| Formula | Symmetry | System | Method | Result |
|---|---|---|---|---|
| Ta3BC3 | Imm2 | - | GGA-PBEsol | DOS near E_F (about ±0.2 eV) 0.333 states/eV per atom |
| Sn3Zn3S4Se2 | C2/m, monoclinic | - | GGA-PBEsol | formation energy from the elements -0.43 eV/atom |
| Au3AlO6 | C2/m, monoclinic | uniaxial [010] strain of +1%, laterally clamped | DD-r²SCANH | computed E_g (direct) 2.615 eV |
| Al3Pt2 | P-3m1, trigonal | +1% [11-20] uniaxial strain | PET-MAD-S 1.6 (machine-learned potential) | total energy per atom referenced to zero strain 0.900 meV/atom; σ (uniaxial, tension positive) 1.811 GPa |